surface reaction RuOF4(ads) + SiH3(ads) → RuOF3(ads) + SiH3F(ads) on Ru(0001)
functional: harmonic transition-state theory on rev-vdW-DF2
remark: this method missed its lab check on barriers; only an estimate, as no saddle converged; a reactant or product has no intact minimum
log10 of the forward rate coefficient in s⁻¹ per surface site at 200 °C, for unit coverages of the reactants: 7.1
log10 of the forward rate coefficient in s⁻¹ per surface site at 300 °C, for unit coverages of the reactants: 8.2
log10 of the forward rate coefficient in s⁻¹ per surface site at 400 °C, for unit coverages of the reactants: 8.9

cubic TaN, r2SCAN lattice parameters and atomic positions
functional: HSE06 + Boltzmann transport with a constant mean free path
remark: not checked against measurements; the lattice has imaginary phonons at 295 K in one or more functionals
orbital contribution to the transverse MR ratio (3-axis avg., B·λ = 100 T·nm): 1.6 %
orbital contribution to the transverse MR ratio (3-axis avg., B·λ = 1000 T·nm): 26 %
orbital Δρ∥/ρ0 averaged over three axes at Bℓ = 100 T·nm: 0.34 %
orbital Δρ∥/ρ0 averaged over three axes at Bℓ = 1000 T·nm: 6.2 %

amorphous In-Ga oxide (In:Ga = 3:1), O atom (neighbours Ga at 1.92 Å (which has 5 O), In at 2.08 Å (5 O), In at 2.11 Å (5 O)), defect-free, quenched sample 1, 1 eV broadening, energy scale calibrated to ZnO's measured peak
functional: r2SCAN with half a core hole
remark: not checked against measurements; a learned potential made the glass
peak absorption cross section at the oxygen K edge (1st peak out of 4): 0.85 Mb
cross section at the 2nd of 4 maxima in the O K-edge NEXAFS: 0.77 Mb
O K-edge absorption cross section at the 3rd of 4 peaks: 1.09 Mb
absolute height of the 4th of 4 oxygen K-edge XAS peaks: 0.81 Mb

pristine W(110) after an uptake of 4.7 F atoms nm⁻², recoil ejection of F from the surface, primary knock-on atom F in the topmost position, 2 F–W bonds to the slab, directed along the normal toward vacuum, 0.85 nm² cell, 0 K
functional: PBEsol on r2SCAN geometries
remark: the same calculation in r2SCAN missed its lab check on differences between elements' cohesive energies
unrelaxed binding energy of F (cost of removal as a neutral atom, all atoms fixed): 5.72 eV

gas-phase reaction Al(CH3CH(CH3)O)(CH3)2 + cyclo[CH2SiH2CH2SiH2] → Al(CH2SiH2CH2SiH2OCH(CH3)2)(CH3)2, second reactant: a molecular model of a carbosilane ring of two Si; surface modeled: a low-k organosilicate
functional: ωB97X-D3(BJ)
remark: the new group bends back onto the metal, which a surface may not allow; the bond is only partly broken in the product
separation in the product of the aluminum and oxygen atoms whose bond was cleaved: 1.98 angstrom
Al–O Mayer bond order in the product (broken bond): 0.40
Al-C distance in the product (new bond): 1.99 angstrom
Mayer bond order (MBO) of the newly formed Al–C bond in the product: 0.90
Si-O distance in the product (new bond): 1.70 angstrom
Mayer bond order (MBO) of the newly formed Si–O bond in the product: 0.86

AlN (aluminum nitride) in P6_3mc, hexagonal, ordered Ga-for-Al substitution (1 per 6 Al sites), wurtzite phase, neutral Al5GaN6 cell with P31m symmetry, under uniaxial tensile stress in the [0001] direction
functional: HSE06 on r2SCAN geometries
remark: on a coarse k-mesh that may miss the band edges
HOMO–LUMO gap at the maximum r2SCAN stress (zero if the dopant introduces carriers): 3.35 eV

silanol-terminated SiO2 (α-cristobalite, (101) face) with 4.9 single ≡Si–OH sites per nm², Cl atom (in AlCl; bonded to Al) of reacted AlCl (turned into AlClHO (with OH from the slab, on O and Si)), adsorbed at a surface density of 0.61 × 10¹⁴ per cm²
functional: r2SCAN ΔSCF on r2SCAN+rVV10 geometries
remark: its lab check passed, but had no case like this; other products may be lower
Cl 2p3/2 XPS binding energy referred to the vacuum level of the surface before adsorption and calibrated to a single measured peak: 204.67 eV

3C-SiC, Co_Si center, q = +1, defect density 1×10²⁰ cm⁻³, without phonon-carrier scattering
functional: HSE06 (partly with r2SCAN force constants) + T-matrix and Boltzmann transport
remark: the same calculation in r2SCAN missed its lab check on dopants that give free carriers; the defect's scattering is probably a little low; from a small supercell, whose images affect the defect strongly
average phonon-defect scattering rate at 2 THz due to force-constant changes only: 0.043 ns⁻¹
average phonon-defect scattering rate at 3 THz due to force-constant changes only: 0.23 ns⁻¹
average phonon-defect scattering rate at 4 THz due to force-constant changes only: 0.75 ns⁻¹
average phonon-defect scattering rate at 6 THz due to force-constant changes only: 3.8 ns⁻¹
average phonon-defect scattering rate at 8 THz due to force-constant changes only: 21 ns⁻¹
average phonon-defect scattering rate at 12 THz due to force-constant changes only: 39 ns⁻¹

substitutional Ag on the Ni site at the Σ5(310)[001] symmetric tilt grain boundary of CsCl-type NiAl, segregant areal density 1.29 nm^-2
functional: DFT (PBEsol)
remark: not checked against measurements
segregation energy from the same sort of site in bulk NiAl (negative if bound) at the most stable site: -0.73 eV

V_O + N near the interface of a-Al2O3 on a-InGaZnO4, d_int = 2.5 Å (in a-InGaZnO4, from interface #2)
functional: r2SCAN meta-GGA
remark: one site in one model; shallow levels aren't counted; includes a wider rearrangement of the stack
stable charge state q at EF = EV (amorphous InGaZnO4): 3 e
stable defect charge for the Fermi level at the bottom of the conduction band of amorphous InGaZnO4: -1 e

one Pt atom on defect-free freestanding single-layer 1T-HfSe2
functional: RPBE on r2SCAN+rVV10 geometries
remark: the same calculation in r2SCAN+rVV10 missed its lab check; may not be converged
E_ads at the most favorable site, referenced to the isolated atom, positive for binding: 3.69 eV
energy at the penetration transition state, referenced to the free atom: -2.23 eV

β-Si3N4(0001) with OH and NH coverages of 6.0 and 6.0 nm⁻², etch step (*N)2(*NH)SiF + HF(g) → (*N)(*NH)SiF2 + *NH (HF breaking the Si-N back bond (to *N)), cell area 1.50 nm²
functional: HSE06-D3(BJ)//r2SCAN+rVV10 with a CCSD(T) cluster correction
remark: r2SCAN+rVV10 missed its lab check on barriers; the saddle may be that of another motion; the surface is metastable, as it has a lower form
activation energy Ea with respect to the adsorbed reactant state: 1.35 eV
ETS (relative to separated reactants): 0.91 eV
Ea (reverse): 0.64 eV

the reaction AlH(CH3)2Cl* + TaCl4* → Al(CH3)2Cl* + TaHCl4* on Al-terminated Al3Ta(110)
functional: rev-vdW-DF2
remark: the barrier may be too low, as DFT didn't follow the whole path; a much lower path may exist
Al–H distance in the transition state, breaking bond: 1.92 angstrom
r(H···Ta) of the newly forming bond in the transition structure: 2.56 angstrom
rigid-slab imaginary frequency at the first-order saddle point, given as a positive number: 167 1/cm
net Bader charge of the adsorbate at the transition state: -2.30 e
ZPVE correction to the forward barrier height: -0.03 eV

a-InGaZnO4 (cooling rate 3 K/ps), O atom (bonded to 1 In and 2 Ga at 1.79 to 2.23 Å), quenched structure 5, no defects
functional: r2SCAN with semicore states
remark: such values missed their lab check; a learned potential made the glass
¹⁷O quadrupolar coupling constant C_Q: 5.47 MHz

interstitial O in amorphous In-Zn oxide (In:Zn = 1:1), at a site where it rests at charge 0 as a peroxide ion, with O bonded to Zn at 1.98 Å, Zn at 2.10 Å, In at 2.62 Å, and O bonded to Zn at 2.03 Å, In at 2.11 Å, Fermi level at the conduction band minimum, against ½O2
functional: r2SCAN meta-GGA
remark: a learned potential made the glass; not checked against measurements, and a related check on crystals missed; a single hole may be bound too weakly; one site in one model
defect formation energy, q = -1: 0.50 eV

nickel interstitial in amorphous Al2O3, ground-state site in each structural model, averaged over models
functional: PBEsol on r2SCAN geometries
remark: not checked against measurements; a learned potential made the glass; this method may prefer other sites; inside a band
acceptor ionization energy (0/-1): 3.89 eV